compound; case; theory; remark; result
In-Ga-Zn oxide (amorphous, 4:2:3 metal atomic ratio); "O atom (bonded to 2 In and 2 Ga; 3.32 Å from the defect) at interstitial H (charge -1; as H on metal; nearest metals In at 1.8 Å, In at 2.2 Å, Zn at 2.4 Å, In at 2.5 Å and In at 3.1 Å)"; r²SCAN; "such values missed their lab check; a learned potential made the glass; usually not the lowest form at this charge"; "oxygen-17 quadrupolar coupling C_Q -2.19 MHz; quadrupole asymmetry parameter η 0.38"
amorphous InGaZnO4 (cooled at 270 K/ps); O atom (bonded to 1 In, 1 Ga and 1 Zn at 1.85 to 2.07 Å), defect-free, quenched sample 3; r²SCAN; "such values missed their lab check; a learned potential made the glass"; "oxygen-17 quadrupolar coupling C_Q 4.75 MHz; quadrupole asymmetry parameter η 0.58"
In-Ga-Zn oxide (amorphous, 3:2:1 metal atomic ratio); "O atom (bonded to 2 In, 1 Ga and 1 Zn; 3.72 Å from the defect) at interstitial H (charge +1; as a hydroxyl; nearest metals In at 2.5 Å, In at 2.7 Å, In at 2.7 Å, In at 2.9 Å and Ga at 2.9 Å)"; HSE06 on r2SCAN geometries; "such values missed their lab check; a learned potential made the glass"; oxygen-17 quadrupolar coupling C_Q -1.91 MHz
In-Ga-Zn oxide (amorphous, 1:1:4 metal atomic ratio); "O atom (bonded to 1 In and 3 Zn; 3.13 Å from the defect) at an O vacancy holding one H (charge -1; as H on metal; the missing O was bonded to 1 In and 3 Zn; nearest metals Ga at 1.5 Å, In at 1.8 Å, Zn at 2.5 Å, Zn at 2.6 Å and Zn at 3.3 Å)"; r²SCAN; "such values missed their lab check; a learned potential made the glass; metals trap two of the electrons, and in HSE06 such forms are almost never as stable as charge +1"; "oxygen-17 quadrupolar coupling C_Q 2.65 MHz; quadrupole asymmetry parameter η 0.57"
amorphous In-Zn mixed oxide with a molar In-to-Zn ratio of 1:3; "O atom (bonded to 2 In and 2 Zn; 3.89 Å from the defect) at interstitial H (charge +1; as a hydroxyl; nearest metals Zn at 2.3 Å, Zn at 2.4 Å, Zn at 2.5 Å, Zn at 2.6 Å and Zn at 2.7 Å)"; r²SCAN; "such values missed their lab check; a learned potential made the glass"; "oxygen-17 quadrupolar coupling C_Q 2.47 MHz; quadrupole asymmetry parameter η 0.67"
In-Ga-Zn oxide (amorphous, 1:2:1 metal atomic ratio); O atom (bonded to 1 In and 2 Ga at 1.83 to 2.13 Å), defect-free, melt-quenched sample 3; r2SCAN with semicore states; "such values missed their lab check; a learned potential made the glass"; oxygen-17 quadrupolar coupling C_Q 3.45 MHz
amorphous In-Ga-Zn oxide (In:Ga:Zn = 2:1:1); "O atom (bonded to 1 In, 1 Ga and 1 Zn; to 1 In, 2 Ga and 1 Zn without the defect; 2.56 Å from the defect) at an O vacancy (charge 0; the missing O was bonded to 1 In, 1 Ga and 1 Zn; nearest metals Zn at 1.5 Å, Ga at 1.7 Å, In at 2.1 Å, Ga at 2.9 Å and Zn at 3.5 Å)"; r²SCAN; "such values missed their lab check; a learned potential made the glass"; "oxygen-17 quadrupolar coupling C_Q -3.83 MHz; quadrupole asymmetry parameter η 0.58"
In2O3 (amorphous); "O atom (bonded to 3 In; 2.93 Å from the defect) at interstitial H (charge +1; as a hydroxyl; nearest metals In at 2.5 Å, In at 2.5 Å, In at 2.7 Å, In at 2.8 Å and In at 2.9 Å)"; LAK on r2SCAN geometries; "such values missed their lab check; a learned potential made the glass"; oxygen-17 quadrupolar coupling C_Q 4.60 MHz